{"compound": "tetragonal Cr4FeRu3N2", "space_group": "No. 139", "method": "MACE-MPA-0 (machine-learned potential)", "ΔEf [eV atom⁻¹]": -0.11}
{"compound": "monoclinic ScGaAl2O6", "space_group": "No. 6", "method": "MACE-MPA-0 (machine-learned potential)", "ΔEf [eV atom⁻¹]": -2.93}
{"compound": "trigonal Ga3As2Sb", "space_group": "No. 156", "method": "GGA-PBE", "ΔEf [eV atom⁻¹]": -0.26}
{"compound": "TaNbC2", "space_group": "C2/m", "method": "r²SCAN", "ΔEf [eV atom⁻¹]": -0.72}
{"compound": "tetragonal Co2PtPdSi2", "space_group": "No. 115", "method": "WC", "remark": "doubtful: it includes the strain energy of another functional's geometry", "ΔEf [eV atom⁻¹]": -0.45}
{"compound": "MnVP2", "space_group": "Pmn21", "method": "GGA-PBE", "remark": "doubtful: it includes the strain energy of another functional's geometry", "ΔEf [eV atom⁻¹]": -0.65}
{"compound": "monoclinic Ni3Al4", "space_group": "No. 12", "method": "r²SCAN", "remark": "doubtful: it includes the strain energy of another functional's geometry", "ΔEf [eV atom⁻¹]": -0.51}
{"compound": "ZnIn2Te4", "space_group": "I-42m", "method": "GGA-PBE", "remark": "doubtful: it includes the strain energy of another functional's geometry", "ΔEf [eV atom⁻¹]": -0.38}
{"compound": "1T-PtSSe", "method": "DFT-LDA", "ΔEf [eV atom⁻¹]": -0.47}
{"compound": "orthorhombic La3NbO7", "space_group": "No. 63", "method": "SevenNet-0+D3(BJ) (machine-learned potential)", "ΔEf [eV atom⁻¹]": -3.38}
{"compound": "In3As2Sb", "space_group": "P3m1", "method": "r²SCAN", "remark": "doubtful: it includes the strain energy of another functional's geometry", "ΔEf [eV atom⁻¹]": -0.32}
{"compound": "rhombohedral SnHfO3", "space_group": "No. 148", "system": "free-standing 2D crystal, 1 ML", "method": "BLYP", "remark": "doubtful: it includes the strain energy of another functional's geometry", "ΔEf [eV atom⁻¹]": -2.68}
{"compound": "trigonal Ga2CO", "space_group": "No. 156", "method": "PW91", "remark": "doubtful: it includes the strain energy of another functional's geometry", "ΔEf [eV atom⁻¹]": -0.46}
{"compound": "orthorhombic In5GaAl2P8", "space_group": "No. 42", "method": "GGA-PBEsol", "ΔEf [eV atom⁻¹]": -0.31}
{"compound": "ZrNi4As2", "space_group": "P42/mnm", "method": "GGA-PBEsol", "ΔEf [eV atom⁻¹]": -0.62}
{"compound": "monoclinic AlGa3PAs2Sb", "space_group": "No. 8", "method": "PET-OMat-S (machine-learned potential)", "ΔEf [eV atom⁻¹]": -0.30}